Calculations on V substituting for Pt in Zr2SnPtS8 (P-3m1) (1 in 4) with rev-vdW-DF2 yield a total spin magnetic moment of the cell of 1 Bohr magnetons and a largest local spin magnetic moment μ_spin of 1.135 Bohr magnetons.
With r2SCAN+rVV10, we obtain for the point defect N_i^× in Ta3WS7Se (Cm, no. 8) (36-atom cell, from the pure elements) an E_f of 1.38 eV.